crystal, space group, system, measured, functional, remark, result
orthorhombic Nb2O5 (niobium pentoxide), Pbam, "[010] axis strained by +1%, remaining dimensions unchanged", Nb2O5 (phase not stated): band gap = 3.4 eV (n-type), revTPSS, -, theoretical bandgap energy 2.69 eV
tetragonal Hf2O8SiSn, I-4m2, biaxially strained by +1.5% in the (100) plane, -, r2SCAN meta-GGA, without LO-TO splitting, maximum zone-center phonon frequency (no LO-TO splitting) 929 1/cm
monoclinic Ge2NiPd, P2_1/m, -2.25% axial strain in the [010] direction, -, PET-OMat-S (machine-learned potential), -, atomic volume 15.1 Å^3/atom
Cd2SSe, C2/m, -, -, r2SCAN meta-GGA, -, theoretical minimum direct band gap 0.779 eV
cubic BaNbO6SrZr, F-43m, -, -, SCAN, doubtful: it includes the strain energy of another functional's geometry, formation energy from the elements -3.40 eV per atom
InGaN2, R-3m, -, -, GGA-PBE, -, crystallographic density Dx 7.738 g/cm3; nearest-neighbor distance averaged over all atoms 2.230 Å; unit-cell edge length a 3.179 Å; c-axis lattice parameter 31.28 Å; average nearest-neighbor distance at the 6-coordinate Ga site 2.192 Å
monoclinic AgCuF4Na, Pc, -, -, SevenNet-l3i5 (machine-learned potential), -, lowest zone-centre optic mode frequency (negative when imaginary) 38.14 1/cm
orthorhombic indium monosulfide, -, relaxed from the Pnnm structure, -, r2SCAN meta-GGA, doubtful: it relaxed to a cell whose proportions differ from the given one's by over 8%, bulk elastic modulus 27 GPa